{"formula": "AgAl7", "sg": "Cmmm", "xc": "r2SCAN+rVV10", "remark": "doubtful", "DOS within ~0.2 eV of EF [states/eV per atom]": 0.306}
{"formula": "Sr2CdAu", "sg": "Amm2", "case": "on the lattice of Sr2MgAu", "xc": "r2SCAN+SOC", "DOS within ~0.2 eV of EF [states/eV per atom]": 0.653, "average Fermi velocity [10⁵ m/s]": 4.230}
{"formula": "hcp Ru", "sg": "P63/mmc", "case": "+2% uniaxial strain along [1-100], other dimensions held", "xc": "DFT-HSE06", "DOS within ~0.2 eV of EF [states/eV per atom]": 0.641, "average Fermi velocity [10⁵ m/s]": 8.020, "E(ε) − E(0) [meV atom⁻¹]": 10.93, "longitudinal stress in uniaxial tension (+) or compression (−) [GPa]": 12.70}
{"formula": "VRhSb", "sg": "F-43m", "xc": "DFT (LDA)", "DOS within ~0.2 eV of EF [states/eV per atom]": 0.901, "average Fermi velocity [10⁵ m/s]": 1.736, "spin polarization around the Fermi energy [%]": 98.17, "maximum site-projected spin moment [μB]": 1.030}
{"formula": "211 MAX phase vanadium aluminum carbide", "case": "-1.5% biaxial strain in the (10-10) plane", "xc": "DFT-PBEsol", "DOS within ~0.2 eV of EF [states/eV per atom]": 0.536, "E(ε) − E(0) [meV atom⁻¹]": 6.895, "average in-plane stress (σxx + σyy)/2 (tensile > 0) [GPa]": -6.397}
{"formula": "Zr3BC3", "sg": "P4/mmm", "xc": "DFT-HSE06", "DOS within ~0.2 eV of EF [states/eV per atom]": 0.165, "Hill-averaged shear modulus GH [GPa]": 148.2, "Young's modulus (Voigt–Reuss–Hill average) [GPa]": 361.8, "stiffness matrix element C11 [GPa]": 420.9, "stiffness matrix element C12 [GPa]": 132.4, "stiffness matrix element C13 [GPa]": 73.77}
{"formula": "La4AlGa3", "sg": "Cm", "case": "-1% biaxial strain in the (001) plane", "xc": "vdW-DF3-opt1", "DOS within ~0.2 eV of EF [states/eV per atom]": 1.016}
{"formula": "Mo2NiSi2", "sg": "P4/mbm", "xc": "DFT (LDA)", "DOS within ~0.2 eV of EF [states/eV per atom]": 0.609}
{"formula": "La3As2S", "sg": "Immm", "xc": "DFT (LDA)", "DOS within ~0.2 eV of EF [states/eV per atom]": 0.318}
{"formula": "TaRh2Zn", "sg": "P4/mmm", "xc": "r2SCAN+SOC", "DOS within ~0.2 eV of EF [states/eV per atom]": 0.724, "average Fermi velocity [10⁵ m/s]": 4.426}
{"formula": "NbCo", "sg": "P2/m", "xc": "LDA (VWN)", "DOS within ~0.2 eV of EF [states/eV per atom]": 1.181}
{"formula": "MgLaNi2P2", "sg": "P-3m1", "xc": "DFT-HSE06", "DOS within ~0.2 eV of EF [states/eV per atom]": 0.329, "Hill-averaged shear modulus GH [GPa]": 66.04, "Young's modulus (Voigt–Reuss–Hill average) [GPa]": 168.3, "stiffness matrix element C11 [GPa]": 236.0, "stiffness matrix element C12 [GPa]": 76.42, "stiffness matrix element C13 [GPa]": 81.79}
{"formula": "BaYAu2", "sg": "P4/mmm", "case": "on the lattice of BaCaAu2", "xc": "HSE12s+SOC", "remark": "doubtful", "DOS within ~0.2 eV of EF [states/eV per atom]": 0.752, "average Fermi velocity [10⁵ m/s]": 4.539}
{"formula": "CaAlNi4", "sg": "F-43m", "xc": "LAK", "DOS within ~0.2 eV of EF [states/eV per atom]": 0.715}
{"formula": "WSi2C3", "sg": "Imm2", "xc": "BEEF-vdW", "DOS within ~0.2 eV of EF [states/eV per atom]": 0.437}
{"formula": "PtRh2Al4", "sg": "Cmmm", "xc": "DFT-HSE06", "DOS within ~0.2 eV of EF [states/eV per atom]": 0.248}